GGA-PBE run on ZnHg2SeTe2 (I-4m2), (100) slab, 9.0 Å film finished: conduction band minimum below the vacuum level = 4.4 eV
PBE+D3(BJ) run on ScBi2SbTe6 (Cm), sheet, 2 layers (remark: doubtful) finished: conduction band minimum below the vacuum level = 3.9 eV